DFT results

When Mn solute in CNb [#225] (chemical potentials bounded by the elemental phases or spontaneous vacancy formation, competing compounds not considered) is calculated with r2SCAN (remark: not checked against measurements; this route is in doubt), the equilibrium activation energy for diffusion by the interstitial mechanism, relative to its most stable site (Nb-rich limit) is 6.02 eV and the equilibrium activation energy for diffusion by the interstitial mechanism, relative to its most stable site (C-rich limit) is 6.08 eV.
We ran PBEsol on r²SCAN geometries on Ge solute in RhSi [#62] (chemical potentials bounded by the elemental phases or spontaneous vacancy formation, competing compounds not considered) (remark: not checked against measurements) and found that its equilibrium activation energy for diffusion by the interstitial mechanism, relative to its most stable site (Rh-rich limit) is 5.02 eV and its equilibrium activation energy for diffusion by the interstitial mechanism, relative to its most stable site (Si-rich limit) is 3.25 eV.